compound  functional  result
10 µm zinc-blende SiC layer doped at 2×10¹⁶ cm⁻³  Quantum ESPRESSO (PBE)  VBD 216 V; critical field Ec 1.23 MV/cm; field at which the electron impact ionization coefficient reaches 10⁴ cm⁻¹ 1.01 MV/cm
5-µm-thick zinc-blende BP drift layer with a doping concentration of 2×10¹⁵ cm⁻³  VASP (PBE)  VBD 258 V; critical field Ec 0.614 MV/cm; field at which the electron impact ionization coefficient reaches 10⁴ cm⁻¹ 0.759 MV/cm; electron drift velocity vd at breakdown 1.35 10⁷ cm/s
5 µm zinc-blende AlGaN2 layer doped at 1.8×10¹⁶ cm⁻³  Quantum ESPRESSO (PBE)  VBD 849 V; critical field Ec 2.63 MV/cm; tunneling current density at breakdown (log10) -5.58 A/cm²; hole impact ionization threshold energy 3.75 eV
20 um 3C-C with 5E15/cm3 doping  PBE bands corrected to HSE06 with PBE electron-phonon scattering, in energy-diffusion and device equations  VBD 2330 V